Simulation summary

Ga2 Li5 Na1 Zn1 (Cm) | AM05 (remark: doubtful: it includes the strain energy of another functional's geometry) | energy of mixing ΔE_mix (reference states: Na6ZnGa2 and Li6ZnGa2, both in space group C2/m): 13.33 meV atom⁻¹